{"formula": "clean silicon (001) 2×1 surface with SB steps of the rebonded type", "case": "reaction SiH3CH3(g) → SiH2CH3* + H* (dissociative adsorption) at two neighbouring rebonded atoms at a step's foot (bare Si and bare Si), 4.73 nm² supercell", "xc": "r2SCAN+rVV10", "remark": "the steps were kept buckled, though a level form with spins is lower in some methods", "transition-state interatomic distance of the Si–Si bond made in the reaction [Å]": 3.08, "TS distance between the H and Si atoms that become bonded [Å]": 1.74, "R(Si-H) in the transition-state geometry, bond broken [Å]": 1.67, "lower bound on ν‡ (imaginary mode, absolute value) [cm⁻¹]": 113}